* 4H-SiC(000-1), with one H on each top C atom, recoil ejection of CH from the surface, kick along the outward normal to the group CH as a whole, which has 3 C-Si bonds to the surface and whose C lies 1.10 Å below the highest atom, 0.98 nm² cell at 0 K: r2SCAN molecular dynamics (remark: not checked against measurements) outward kinetic energy left to the CH once it has escaped (estimated after a recoil of 11.87 eV) 0.13 eV, outward kinetic energy left to the CH once it has escaped (estimated after a recoil of 15.04 eV) 3.85 eV